{"compound": "C23H16", "space_group": "P-1", "method": "HSE06 hybrid DFT", "calculated least direct gap [eV]": 3.54, "calculated band gap with spin-orbit coupling [eV]": 3.45}
{"compound": "Ag5Sb", "space_group": "No. 189", "method": "r2SCAN meta-GGA", "states at the Fermi level per eV per atom of its element (Ag 4d)": 0.052, "states at the Fermi level per eV per atom of its element (Sb 5s)": 0.068, "states at the Fermi level per eV per atom of its element (Sb 5p)": 0.70}
{"compound": "SrEuMnO4", "space_group": "No. 107", "method": "r2SCAN+U", "plasma frequency [eV]": 2.54, "rms Fermi velocity [×10⁵ m/s]": 1.73, "resistivity times mean free path [×10⁻¹⁶ Ω m²]": 43.2, "lowest plasma frequency [eV]": 0.25, "highest plasma frequency [eV]": 3.11, "resistivity times mean free path along best axis [×10⁻¹⁶ Ω m²]": 29.1}
{"compound": "La6Mg2CO", "space_group": "Fm-3m", "method": "r2SCAN meta-GGA", "shear modulus [GPa]": 31.8, "Young's modulus [GPa]": 79.7, "Poisson ratio": 0.25, "density [g/cm³]": 5.32, "hydrostatic bulk modulus [GPa]": 54.1, "universal anisotropy index": 0.00}